Calculated properties

[r2SCAN+rVV10] EuRbI3 in Cmcm, orthorhombic: magnetisation = 0.38 T
[r2SCAN+U] UCs2I2Br4 in I4/mmm, tetragonal: magnetisation = 0.060 T
[r²SCAN] Ga3Co14Y2 in R3m, rhombohedral: magnetisation = 1.06 T, spin polarisation at Fermi level = -38 %
[r²SCAN] PdCo2Ti in P4/mmm, tetragonal: magnetisation = 0.41 T, spin polarisation at Fermi level = -86 %
[r²SCAN] ZnRh4Ni5 in C2/m, monoclinic: magnetisation = 0.67 T, spin polarisation at Fermi level = -55 %
[r2SCAN+rVV10] CeSeBr in P2_1/c, monoclinic: magnetisation = 0.12 T
[r²SCAN] NiCo3 in I4/mmm, tetragonal: magnetisation = 1.70 T, spin polarisation at Fermi level = -61 %
[r²SCAN] CoNi3Pt4 in I4/mmm: magnetisation = 0.72 T, spin polarisation at Fermi level = -63 %
[r²SCAN] Ir4Ti3Mg in R-3m, rhombohedral: magnetisation = 0.17 T, spin polarisation at Fermi level = 66 %
[r2SCAN+U] K2PuCl4F2 in P-1: magnetisation = 0.20 T
[r2SCAN+U] VZnNaF6 in P-31c, trigonal: magnetisation = 0.20 T
[r²SCAN] Rh2Pd3Pt2 in C2/m: magnetisation = 0.52 T, spin polarisation at Fermi level = -9 %